ZrRe2 [P63/mmc] | AM05 (remark: doubtful: it includes the strain energy of another functional's geometry) | formation energy per atom -0.3 eV/atom
monoclinic barium titanium aluminum oxide BaTi2AlO6 [Cm], neutral fluorine interstitial (F_{i}), periodic cell with 30 atoms | r²SCAN+rVV10 | total spin moment m_s of the cell 2 μB | largest atomic spin magnetic moment 0.659 μB
triclinic palladium cobalt nickel antimonide Pd2CoNiSb8 [P-1] | GGA-PBEsol | average volume per atom 21 A^3/atom
rhombohedral RhBO3 [R-3c], rhodium-site platinum (PtRh), 1-in-8 replacement | r²SCAN | total spin moment m_s of the cell 0.999 μB | largest atomic spin magnetic moment 0.495 μB
trigonal intermetallic Pt7ZnCu [P312] | HSEsol | D(E) averaged from about 0.4 eV below to about 0.4 eV above E_F 0.575 states/eV per atom | mixing enthalpy with respect to P-31m Pt7Cu2 and P-31m Pt7Zn2 -16.05 meV per atom
tetragonal intermetallic Ti4RhAg(110) surface [P4/mmm], 8.5 Å slab | optB88-vdW | electron work function 3.7 eV
cubic barium tantalum oxide Ba3Ta4O12 [Im-3m], tantalum-site niobium (NbTa), 1-in-8 replacement | OFR2 | D(E) averaged from about 0.4 eV below to about 0.4 eV above E_F 0.177 states/eV per atom
tetragonal zirconium nickel silicide ZrNi2Si2 [I4/mmm], nickel-site gold (AuNi), 1-in-10 replacement | r²SCAN | a 3.775 Å | length of lattice vector c 9.755 Å | average nearest-neighbor distance at the 4-coordinate dopant site 2.412 Å | ΔV/V (per-atom volumes) 2.529 %
rhombohedral intermetallic Ni2CuAl4 [R3m] | HSE | computed energy gap 0.0 eV
Sr2TaN3 [C2/c], P substituting for N (site 1 of 4), 1 in 12 | HSE | computed widest band gap in the vicinity of the Fermi level 3.013 eV | computed occupied-unoccupied gap 3.013 eV
orthorhombic intermetallic La2Ni3(110) surface [Cmce], 6.6 Å slab | GGA-PBEsol | γ_surf 1.3 J/m²
hexagonal intermetallic Ti2PtNiAl2(11-20) surface [P-6m2], 4.3 Å slab | r²SCAN | D(E) averaged from about 0.2 eV below to about 0.2 eV above E_F 1.083 states/eV per atom
orthorhombic Y4Sb3S [Cmmm], neutral native yttrium interstitial (Y_{i}), 32-atom cell, chemical potentials of the pure elements | r²SCAN+SOC (remark: doubtful: it includes the strain energy of another functional's geometry) | E_form 3.5 eV
tetragonal intermetallic MoCu [P4/mmm], molybdenum-site niobium (NbMo), 1-in-16 replacement | mBEEF (remark: doubtful: it includes the strain energy of another functional's geometry) | substitutional energy -0.3 eV
A15 Nb3In | HSE03 | D(E) averaged from about 0.4 eV below to about 0.4 eV above E_F 1.127 states/eV per atom
trigonal scandium silver germanide Sc3Ag4Ge2 [P31m], neutral vacancy on the silver sublattice (VAg) (9-fold site), 27-atom cell, chemical potentials of the pure elements | HSE (remark: doubtful: it includes the strain energy of another functional's geometry) | E_form 0.3 eV
monoclinic intermetallic Pd4AuIn [C2/m] | GGA-PBEsol | D(E) averaged from about 0.2 eV below to about 0.2 eV above E_F 0.483 states/eV per atom | VRH shear modulus G 51.60 GPa | Hill-averaged Young's modulus 141.2 GPa | Poisson's ratio (Voigt–Reuss–Hill average) 0.368 | longitudinal wave speed c_L in a polycrystal 4.356 km s⁻¹ | polycrystalline shear wave velocity 1.989 km s⁻¹
WP2 [Cmc21], Pb substituting for W, 1 in 12 | r²SCAN | substitutional energy 5.5 eV
tetragonal beryllium telluride BeTe [P4_2/mnm], tellurium-site sulfur (STe), 1-in-16 replacement | PBEsol+D3 (remark: doubtful: it includes the strain energy of another functional's geometry) | substitutional energy -1.3 eV
LaSc2Ni [P4/mmm] | r²SCAN | a 3.262 Å | length of lattice vector c 8.591 Å | ρ 5.223 g/cm3 | average nearest-neighbor distance 2.869 Å | minimum nearest-neighbour distance 2.738 Å
rhombohedral potassium beryllium phosphide K4BeP2(11-20) surface [R-3m], 13.8 Å slab | WC | electron affinity χ 2.3 eV
Ba2Au5Sb2As [P-4m2] | GGA-PBEsol | formation energy per atom -0.5 eV/atom
TaWSe3Te [P3m1], Sb substituting for Ta (next to 3 Se and 3 Te), 1 in 8 | rVV10 (remark: doubtful: the cells may differ in a second way, such as a distortion that only some of them made, so their differences needn't come from the stated change) | D(E) averaged from about 0.4 eV below to about 0.4 eV above E_F 0.386 states/eV per atom
Al, (0001)-oriented slab, ~14 Å thick, outermost Al replaced by Ti | rMS-RPBEl | D(E) averaged from about 0.2 eV below to about 0.2 eV above E_F 0.848 states/eV per atom | near-E_F spin polarization 2.79 % | largest atomic spin magnetic moment 0.751 μB